Within PET-OMAD-S (machine-learned potential), tetragonal IrCu intermetallic (P4/nmm) is found to have an incompressibility of 240 GPa.
Ba6Sr2MgCa3 (Imm2) (-0.75% uniaxial strain along [100]) was studied in PBEsol (remark: without LO-TO splitting), where its highest phonon wavenumber at q = 0 (without LO–TO splitting) equals 127 1/cm.
gallium antimonide (GaSb) was studied in vdW-DF2, where its cell volume per atom equals 33.0 A^3/atom.
hexagonal MoGeSi (P-62m) was studied in PBEsol, where its formation energy per atom equals 0.05 eV per atom.
Within evGW@r2SCAN, tetragonal magnesium copper indium selenide (Mg2CuInSe4) (I-42m) is found to have a calculated minimum direct band gap of 1.754 eV.
Within r2SCAN+D3(BJ)-ATM, orthorhombic RbHS (Cmcm) (at 6 gigapascals) is found to have a frequency of the lowest Γ-point optical mode (negative values denote imaginary frequencies) of -189.7 1/cm, an orientationally averaged electronic relative permittivity ε_r,∞ of 3.341 and a direction-averaged n(0) of 1.828.
Within LDA, tetragonal calcium tin sulfide (CaSnS2) (P4/mmm) (lattice fixed to that of CaSnSe2) is found to have a frequency of the lowest Γ-point optical mode (negative values denote imaginary frequencies) of -89.62 1/cm.
MnIr3 (P4/mmm) was studied in PBEsol (remark: not the ground state), where its DOS within ~0.4 eV of E_F equals 0.997 states/eV per atom, its highest Gamma-point phonon wavenumber of the calculated cell equals 260.5 1/cm and its largest local magnetic moment (spin contribution) equals 2.312 μ_B.
Within RPA@r2SCAN, tetragonal TaCuAl intermetallic (I4mm) is found to have a formation energy per atom of -0.18 eV per atom.
3R-MoS2 (R3m) (ε_[11-20] = +3%, uniaxial) was studied in rev-vdW-DF2, where its total energy per atom referenced to zero strain equals 9.272 meV/atom and its stress along the uniaxial loading direction (positive for tension) equals 5.436 GPa.
Within r2SCAN0, orthorhombic ordered AlP0.25As0.75 (Pmm2) (lattice fixed to that of Ga4PAs3) is found to have a calculated minimum direct band gap of 2.991 eV.
Cu2GeTe3 (Imm2) (-1% biaxial strain in the (010) plane) was studied in r2SCAN, where its frequency of the lowest Γ-point optical mode (negative values denote imaginary frequencies) equals 47.39 1/cm.